Computed values

Crystal & Symmetry & Theory & abs(m$_{spin}$) on Co (SOC) [μ_B] \\
\hline
HfCo$_{4}$B$_{4}$ & P4$_{2}$/n, no. 86 & r2SCAN & 0.63 \\